First-principles data

crystal & system & method & remark & stable charge state q for E$_F$ = E$_V$ (Ge) [e] & charge state of lowest formation energy at the Ge conduction band minimum [e] \\
\hline
Ge vacancy near the Ge/Si(001) interface with the Ge pseudomorphic & 0.7 Å into the Ge from interface 1, at a site bonded to 2 Ge + 2 Si & r²SCAN & one site in one model; shallow levels aren't counted & -1 & -2 \\
an O vacancy near the interface of HfO2 on Ge(001) & 3.4 Å into the amorphous HfO2 from interface 1, the upper (001) face of Ge against HfO2, at a site bonded to 3 Hf & TASK & one site in one model; shallow levels aren't counted; includes a wider rearrangement of the stack; the defect moves or rebonds away from this site; a lower structure may be missing & 2 & 0.00 \\
interstitial H near the GeO$_2$/Ge(001) interface & 2.5 Å into Ge from interface 2, 1 O bond(s) at q = +1, 1 Ge bond(s) at q = -1 & HISS & one site in one model; shallow levels aren't counted; includes a wider rearrangement of the stack; its depth differs with its charge & 1 & -1 \\